Within PET-OMat-S (machine-learned potential), RuCoAl2 (Fm-3m, #225) (-1.6% strain applied along the [111] axis) is found to have a lowest zone-center optical phonon frequency (negative if imaginary) of 209.8 cm⁻¹.

Within r²SCAN+rVV10, ordered In2Se0.5S0.5 (P3m1, #156) (remark: doubtful: it includes the strain energy of another functional's geometry) is found to have a ΔHf of -0.40 eV per atom.

A sheet of Sn3BiSb5Te12 was studied in PBE0@PBE, where its valence band maximum below the vacuum level equals 5.38 eV.

Within DFT-PBE, LiGa2 (Fm-3m, #225) is found to have a c44 of 6.94 GPa, a direction-averaged ωp of 9.096 eV, an orientationally averaged ρλ figure of merit of 7.320 10⁻¹⁶ Ω m², a Poisson's ratio (Hill) of 0.417 and a polycrystalline longitudinal sound velocity of 3.099 km s⁻¹.

GaAlNP (P3m1, #156) (-1.2% strain applied along the [11-20] axis) was studied in DFT (LDA), where its lowest zone-center optical phonon frequency (negative if imaginary) equals 111.8 cm⁻¹.

HgMgS2 (P3m1) (-2% uniaxial strain along [0001]) was studied in DFT-PBE (remark: doubtful), where its average ε∞ equals 6.654 and its static refractive index n(0) averaged over directions equals 2.580.

CsKH6GeO6 (R3) was studied in SCAN, where its average volume per atom equals 11.1 Å^3/atom.

Within DFT-PBE, chalcopyrite AgAlTe2 ((001) plane strained biaxially by +2.25%, remaining dimensions unchanged) (remark: doubtful) is found to have an average ε∞ of 8.915 and a static refractive index n(0) averaged over directions of 2.986.

Within MACE-MPA-0 (machine-learned potential), InBPSb (R3m) is found to have an average volume per atom of 22.3 Å^3/atom.

In4S3Te3 (Immm) (at 2 GPa) was studied in DFT (LDA), where its electronic density of states near the Fermi level (within about 0.2 eV) equals 0.434 states/eV per atom.

Within DFT-PBE, TaBiV2O10 (Pm) (remark: doubtful: the gap is so narrow that the bands may be crossed or inverted) is found to have a calculated min. direct gap of 0.871 eV.

Within optB88-vdW, Sc4In3N7 (C2/m, #12) is found to have a hole conductivity effective mass (directional harmonic mean) of 0.466 m0.

Hf3CoPd2Ge3 (Amm2, #38) was studied in DFT-r2SCAN, where its average volume per atom equals 16.2 Å^3/atom.

Within DFT-r2SCAN, LiTaO3 (R-3c) (+3% biaxial strain in the (0001) plane) (remark: doubtful: two programs disagree under PBEsol) is found to have an energy difference ΔE with respect to the unstrained lattice of 16.25 meV atom⁻¹.

NiAs-type TiS (+0.5% strain applied along the [0001] axis) was studied in DFT-PBEsol, where its electronic density of states near the Fermi level (within about 0.2 eV) equals 0.591 states/eV per atom and its mean Fermi velocity ⟨vF⟩ equals 2.694 10⁵ m/s.

Ba2EuSi6 (P-3m1, #164) was studied in DFT-PBEsol, where its crystal density equals 4.784 g/cc, its avg. NN distance rNN equals 2.655 Å, its cell length a equals 4.032 Å, its lattice parameter c equals 14.67 Å and its average distance from the Eu site to its 6 nearest neighbors equals 3.022 Å.

Within DFT-PBE, Mg2Pb2SeTe3 (Fmm2) is found to have a ΔHf of -0.58 eV per atom.

ordered CsAl0.5Ga0.5S2 (C2, #5) (-2.4% (001) biaxial strain) was studied in DFT-r2SCAN, where its average volume per atom equals 30.1 Å^3/atom.

CsCl-type YMg was studied in rSCAN, where its electronic density of states near the Fermi level (within about 0.2 eV) equals 1.135 states/eV per atom and its mean Fermi velocity ⟨vF⟩ equals 3.372 10⁵ m/s.

Within PBE+D3(BJ), InGaSSe (P-3m1) (+3.6% biaxial strain in the (0001) plane) is found to have a lowest zone-center optical phonon frequency (negative if imaginary) of 22.87 cm⁻¹.

PbSi2CGe2 (Imm2) (on the lattice of SnSi2CGe2) was studied in DFT-r2SCAN, where its avg. NN distance rNN equals 2.106 Å and its average distance from the Pb site to its 2 nearest neighbors equals 2.349 Å.

ordered WGe0.5Si0.5O4 (Cmm2, #35) was studied in DFT-PBE (remark: doubtful: this method may have relaxed the cell to another structure than the given one), where its average volume per atom equals 10.9 Å^3/atom.

Within rev-vdW-DF2, TaNb4CN4 (Amm2, #38) (at 12 GPa) is found to have an electronic density of states near the Fermi level (within about 0.2 eV) of 0.306 states/eV per atom.

Within DFT (LDA), osbornite (TiN) is found to have a K0 of 326 GPa. As measured, it has a bulk modulus of 318 GPa (rock-salt).